[DFT-PBE] Ga3In2Sb5 (R3m, rhombohedral) (remark: doubtful): near-Fermi-level density of states (DOS, window half-width ≈ 0.4 eV) = 0.052 states/eV per atom
[DFT (r2SCAN)] half-Heusler CoSbTa (remark: doubtful): near-Fermi-level density of states (DOS, window half-width ≈ 0.4 eV) = 0.963 states/eV per atom
[DFT-PBEsol] CGe7 (P-43m, cubic), neutral vacant C site, 32-atom cell: near-Fermi-level density of states (DOS, window half-width ≈ 0.4 eV) = 0.289 states/eV per atom
[DFT-PBEsol] PdSi2Ti (Pmc2_1, orthorhombic): near-Fermi-level density of states (DOS, window half-width ≈ 0.4 eV) = 0.477 states/eV per atom
[DFT (LDA)] CGe2Si (R3m, rhombohedral), Si-site P, 1 in 7: near-Fermi-level density of states (DOS, window half-width ≈ 0.4 eV) = 0.164 states/eV per atom
[DFT (r2SCAN)] LiSb (P4/mmm, tetragonal), neutral antisite Sb on the Li sublattice, 32-atom cell (remark: doubtful): near-Fermi-level density of states (DOS, window half-width ≈ 0.4 eV) = 0.300 states/eV per atom
[DFT-PBE] Co4Fe3Ni5 (Pm, monoclinic): near-Fermi-level density of states (DOS, window half-width ≈ 0.4 eV) = 0.824 states/eV per atom, degree of spin polarisation around E_F = -52.55 %, maximum site-projected spin moment = 2.731 Bohr magnetons
[DFT (r2SCAN)] C4GeSi9 (Cm, monoclinic), Si-site As (site 4 of 9), 1 in 18: near-Fermi-level density of states (DOS, window half-width ≈ 0.4 eV) = 0.129 states/eV per atom